Computed values

PBEsol on HSE06 geometries predicts that interstitial Ag in beta-Si3N4 [P63/m] (charge -2, spin 1/2, about Cs symmetry, nucleus: N with 3 Si at 1.73 to 1.77 Å, 3.38 Å from the atom with the most spin, mean of 2 alike) (remark: this charge is never the stable one) has a ¹⁴N Fermi contact hyperfine constant of 6.65 MHz, a nitrogen-14 anisotropic hyperfine parameter (A∥ − a)/2 of 1.06 MHz, an e²Qq/h (¹⁴N) of -2.13 MHz and a Voronoi atomic spin population ρ of 0.025 electrons.
HSE06 predicts that a germanium vacancy close to the Ge(001)/SiO$_2$ interface (site with 4 bonded Ge neighbours, 4.9 Å into Ge from interface 1) (remark: one site in one model; this method missed its lab check) has an isotropic HFCC (73Ge) of the atom with the largest spin population, charge state -3 of -178.5 MHz.
r2SCAN gives an O atom (neighbours Ga at 1.91 Å (which has 4 O), Ga at 2.06 Å (5 O), In at 2.24 Å (6 O), In at 2.30 Å (5 O); 2.44 Å from the defect) at an O vacancy (charge 0; the missing O was bonded to 2 In and 1 Ga; nearest metals In at 1.9 Å, In at 2.1 Å, Ga at 2.1 Å, In at 3.4 Å and In at 3.5 Å) in amorphous In-Ga oxide (In:Ga = 3:1) (remark: such values missed their lab check; a learned potential made the glass; it may ionize in a larger cell) a NQCC C_Q for ¹⁷O of -1.74 MHz and an electric field gradient asymmetry parameter of 0.05.
r2SCAN gives a Zn atom (bonded to 6 O; to 5 O without the defect; 3.75 Å from the defect) at interstitial H (charge -1; as a hydroxyl; nearest metals Ga at 2.3 Å, In at 2.6 Å, In at 2.8 Å, In at 2.8 Å and Ga at 3.0 Å) in non-crystalline In–Ga–Zn oxide with [In]:[Ga]:[Zn] = 3:1:2 (remark: such values missed their lab check; a learned potential made the glass; it may ionize in a larger cell; metals trap two of the electrons, and in HSE06 such forms are almost never as stable as charge +1) a C_Q (e²qQ/h) of ⁶⁷Zn of -24.7 MHz and an electric field gradient asymmetry parameter of 0.65.
RPBE predicts that GaSb [F-43m] (under (111)[1-10] shear, all other stress components relaxed) (remark: not checked against measurements) has an engineering shear strain at peak shear stress of 28 %.
r2SCAN predicts that a Zn atom (bonded to 4 O; 3.32 Å from the defect) at an O vacancy (charge +2; the missing O was bonded to 4 Zn; nearest metals Zn at 1.9 Å, Zn at 2.2 Å, Zn at 2.5 Å, Zn at 2.5 Å and Zn at 3.3 Å) in In-Zn-O in the amorphous phase (In:Zn at. ratio 1:5) (remark: not checked against measurements; a learned potential made the glass; without the cell's charged background, about 0.2 eV higher per unit of positive charge; with the core hole its sign may differ) has an initial-state chemical shift of the Zn 1s binding energy from its mean in the defect-free film of 0.01 eV and an initial-state Zn 1s core-level shift (CLS) from the same atom's binding energy in the pristine structure of 0.01 eV.
r2SCAN predicts that an O atom (bonded to 3 In and 1 Zn; 3.33 Å from the defect) at an O vacancy holding one H (charge -1; as H on metal; the missing O was bonded to 4 In; nearest metals In at 2.0 Å, In at 2.2 Å, In at 2.3 Å, In at 2.6 Å and Zn at 3.5 Å) in amorphous In-Zn oxide (In:Zn = 2:1) (remark: such values missed their lab check; a learned potential made the glass; it may ionize in a larger cell; metals trap two of the electrons, and in HSE06 such forms are almost never as stable as charge +1) has a NQCC C_Q for ¹⁷O of 1.08 MHz and an electric field gradient asymmetry parameter of 0.62.
rev-vdW-DF2 predicts that atomic I adsorbed on Si-terminated C54-TiSi2(111) precovered with 15.4 F per nm² (1.36 nm² surface supercell) (remark: the surface itself rearranges; the layer rearranges into a lower form than its reference; the layer has a lower arrangement that the search missed; may include a further rebuilding of the surface) has a net Bader charge of the adsorbate of -0.35 e, a work function change upon adsorption, ΔΦ of -0.19 eV and a top harmonic vibrational frequency of the adsorbed species of 151 cm⁻¹.
binary-encounter-Bethe (BEB) theory on G0W0 levels//ωB97X-D3(BJ) gives gaseous GeCl (name: chlorogermylidyne radical) (remark: not checked against measurements) an electron-impact TICS at 50 eV of 7.70 Å², an electron-impact TICS at 70 eV of 7.62 Å², an electron-impact TICS at 100 eV of 6.99 Å², an electron-impact TICS at 200 eV of 5.11 Å², an electron-impact TICS at 500 eV of 2.81 Å² and an electron-impact TICS at 1000 eV of 1.66 Å².
ωB97M-V/SMD//B3LYP-D4 predicts that the second transition state in the aqueous cleavage of the Ge-O bond of Ge(OH)3-OSiH3 (a cluster model of SiGe's oxide) by H3PO4 (1 further explicit water, etchant at 1 mol/L, associative path; at this point: H transfer) has a Wiberg bond index of the Ge–O bond to the leaving group of 0.45, an IAO charge on the central Ge atom of 1.73 e and an IAO partial charge of the leaving oxygen atom of -0.90 e.
r2SCAN predicts that an Al vacancy near the heterointerface of Al$_{0.25}$Ga$_{0.75}$N grown pseudomorphically on GaN(0001) (1.6 Å into Al$_{0.25}$Ga$_{0.75}$N off interface 1, where GaN presents its Ga face (0001) to Al$_{0.25}$Ga$_{0.75}$N, 4×N coordination) (remark: one site in one model; the defect moves or rebonds away from this site; the same calculation in HSE06 missed its lab check) has an E(+3/0) − E$_V$, with E$_V$ of GaN of 0.14 eV.
HISS gives the Ni$_\text{Ti}$ defect in rutile TiO$_2$ [P4$_2$/mnm] (total magnetic moment 1 μB for q = -1 and 2 μB for q = -2) (remark: depends on the cell's size; such values missed their lab check) a vertical photoluminescence energy for electron capture at charge -1 of 1.71 eV.
r2SCAN gives an O atom (neighbours Zn at 1.94 Å (which has 4 O), Zn at 2.08 Å (4 O), Zn at 2.09 Å (4 O), In at 2.18 Å (5 O); 2.6 Å from the defect) at interstitial H (charge -1; as H on metal; nearest metals Zn at 1.7 Å, Zn at 1.8 Å, Zn at 2.8 Å, Zn at 3.1 Å and In at 3.5 Å) in In-Zn-O in the amorphous phase (In:Zn at. ratio 1:1) (remark: such values missed their lab check; a learned potential made the glass; usually not the lowest form at this charge) a NQCC C_Q for ¹⁷O of 3.06 MHz and an electric field gradient asymmetry parameter of 0.81.
rev-vdW-DF2 predicts that interstitial N in the subsurface of Al/Ni-terminated NiAl(110) (4 N adatoms per cell (5.7 nm⁻²), the most weakly bound one moved to its preferred subsurface site no deeper than 2.15 Å while the rest remain adsorbed) has a greatest distance moved by a host atom under the combined influence of the cell's N atoms of 0.48 Å and a host-lattice strain energy per cell due to all N atoms of 2.13 eV.
B3LYP-D4/C-PCM gives the aqueous cleavage of the Si-Ge bond of SiH2-Ge on an edge of a ten-atom cage cut from silicon and capped with H, as on a (100) face, with Si elsewhere (a cluster model of SiGe) by OH⁻ (3 more waters included explicitly, 1 mol dm⁻³ etchant, proceeds directly with no adduct) (remark: this method missed its lab check; ωB97M-V's barriers for Ge and SiGe are far above those from measured etch rates) a ΔG at 25 °C from the lower to the upper of the two points defining the ωB97M-V barrier of 63.6 kJ/mol.
r2SCAN molecular dynamics gives the recoil ejection of F from the surface of initially bare MgO(100), then modified (O replaced by 2 F: 0.7 per nm²) (kick along the outward normal to the F atom, which has 2 F-Mg bonds to the surface and is outermost, 1.41 nm² cell at 0 K, one trajectory after a recoil of 7.186 eV) an instantaneous E$_k$ of F in the surface-normal direction at 6.42 fs of 6.46 eV, an instantaneous E$_k$ of F in the surface-normal direction at 13.35 fs of 5.32 eV, an instantaneous E$_k$ of F in the surface-normal direction at 19.68 fs of 4.52 eV, an instantaneous E$_k$ of F in the surface-normal direction at 27.95 fs of 3.82 eV and an instantaneous E$_k$ of F in the surface-normal direction at 35.35 fs of 3.41 eV.